Calculated properties

ZrTiTe<sub>4</sub> (space group P2/m), -1.2% biaxial strain in the (100) plane; HSE06+D3(BJ); strain energy: 2.855 meV atom⁻¹; average of the two in-plane principal stresses (tension taken as positive): -1.462 GPa
In<sub>2</sub>Al<sub>4</sub>AsSb<sub>5</sub> (space group P3m1); optB88-vdW; volume per atom: 31.3 Å^3/atom
Ga8Sb5As3 (space group I-4m2); DFT (PBEsol); volume per atom: 26.3 Å^3/atom
Ta2WMo (space group P4/mmm); hybrid DFT (HSE06); volume per atom: 16.6 Å^3/atom